tetragonal Au2NiZn3 (No. 123) by r2SCAN meta-GGA → formation energy -0.2 eV per atom
tetragonal Al2CdO4 (No. 111), cell parameters taken from CdGa2O4 by HSEsol → theoretical smallest direct gap 3.722 eV
zinc-blende GaAs (F-43m), -1% biaxial strain in the (110) plane by DFT (PBEsol) → energy relative to the unstrained cell 2.195 meV/atom, mean in-plane stress, positive in tension -1.544 GPa
NaTlS3 (Cm) by M06-HF → theoretical band gap 6.8 eV
orthorhombic Ga3N5Sc2 (No. 44) by PET-OMat-S (machine-learned potential) → bulk modulus 148 GPa
delafossite CuGaO2 (R-3m) by r²SCAN+D3(BJ)-ATM → static dielectric constant 10
TaTiMo2P4 (Amm2) by r2SCAN meta-GGA → phonon-limited resistivity at 300 K 34 μΩ cm
trigonal AlAsPTl (No. 156) by r2SCAN meta-GGA → formation energy -0.2 eV per atom
monoclinic Cd3S2Te4Zn3 (No. 8) by Stillinger-Weber (force field) → bulk modulus 60 GPa
orthorhombic Mg2PdPtSi4Sr2 (No. 21), +2.25% (100) biaxial strain by PET-OMat-S (machine-learned potential) → lowest optical phonon at the zone centre (negative if imaginary) 72.69 cm⁻¹
In2S3 (R-3c), +1.5% shear strain between [0001] and [1-100] by DD-r²SCANH → theoretical smallest direct gap 2.013 eV; vs lab value: unstrained In2S3 (β, I41/amd): smallest direct gap 2.03 eV (300 K, optical)
rhombohedral Cl6NbRb (No. 148), P = 8 GPa by r2SCAN meta-GGA → static dielectric constant 8